Simulation summary

| Compound | Case | Functional | Remark | Quadrupole interaction constant C_Q of the ⁷¹Ga nucleus [MHz] | EFG tensor asymmetry |
|---|---|---|---|---|---|
| amorphous multicomponent oxide with In, Ga and Zn cations in a mole ratio of 1:4:1 | Ga atom (bonded to 4 O; 3.60 Å from the defect) at an O vacancy holding one H (charge +1; as H on metal; the missing O was bonded to 3 Ga; nearest metals Ga at 1.8 Å, Ga at 2.0 Å, Ga at 2.1 Å, Ga at 2.8 Å and Ga at 3.4 Å) | r2SCAN | such values missed their lab check; a learned potential made the glass | -17.0 | 0.39 |